First-principles data

GaAlSe3 [Cmc21, #36], free-standing 2D crystal, 3 layers by rVV10 -> cleavage energy 0.4 J/m²
NaHgSe [C2/m], (010) surface, 10.7 Å film by LDA (remark: doubtful: it includes the strain energy of another functional's geometry) -> surface energy 0.3 J/m²
CsRbNa2Se2 [P4mm], neutral Rb vacancy, 24-atom cell by r²SCAN -> mean outward shift of the defect site's first shell of neighbours 0.000 Å, largest shift of a host atom 0.187 Å
Ta4C2N [R-3m, #166], (11-20) surface, 7.8 Å film by r²SCAN -> mean distance to the nearest neighbour 2.127 Å, distance between the film's outermost nuclei 6.308 Å, shortest distance between two atoms 2.100 Å
TaNbW2Se8 [P3m1, #156], neutral Se monovacancy (site 2 of 8), 36-atom cell by OFR2 -> density of states within about 0.4 eV of the Fermi level 0.408 states/eV per atom
KNaTiF6 [P312, #149], neutral native K interstitial, 27-atom cell, from the pure elements by SevenNet-l3i5 (machine-learned potential) -> formation energy -1.5 eV
IrAl3 [P63/mmc, #194], (0001) surface, 7.7 Å film by r²SCAN -> mean distance to the nearest neighbour 2.499 Å, distance between the film's outermost nuclei 6.279 Å, shortest distance between two atoms 2.473 Å
ordered ZnSe0.2Te0.8 [I-4m2, #119] by PBEsol -> elastic Debye temperature 232.1 K
HfTiN [C2/m, #12], neutral native Hf interstitial, 36-atom cell by PBEsol -> density of states within about 0.4 eV of the Fermi level 0.630 states/eV per atom
V8Mo4Cr [C2/m, #12], (100) surface, 8.5 Å film by HSE06 -> density of states within about 0.2 eV of the Fermi level 0.626 states/eV per atom
YRhGe [Pnma, #62] by PBEsol -> formation energy -1.0 eV per atom
Ti2CrAg [P4/mmm, #123], (110) surface, 8.5 Å film by PBEsol -> surface energy 2.1 J/m²